crystal	space group	system	theory	remark	result
tetragonal Li8N2Se	I41md, #109	iron-on-lithium substitution, site 4a at 0 0 0.42	r2SCAN with HSE06 band edges	-	zero phonon line (hole capture at charge 0) 1.62 eV; relaxation energy (hole capture at charge 0) 0.60 eV; mean phonon energy (hole capture at charge 0) 54 meV; lower bound on the Huang Rhys factor (hole capture at charge 0) 11.2; classical barrier to nonradiative capture (hole capture at charge 0) 0.43 eV; emission peak if radiative (hole capture at charge 0) 1.02 eV
2H-molybdenum disulfide	-	vacant sulfur site	DFT-HSE06	-	emission width at 300 K (hole capture at charge -1) 0.17 eV
θ-copper dialuminide(110)	I4/mcm, #140	outermost layer 2 Al, subsurface Al	DFT-r2SCAN	-	work function 4.5 eV
tetragonal NbP (niobium phosphide)	I41md, #109	dilute limit of Bi doping	DFT-r2SCAN	it replaces P; with a chemical potential of -1.6 eV for the replaced atom	heat of solution from its element 2.39 eV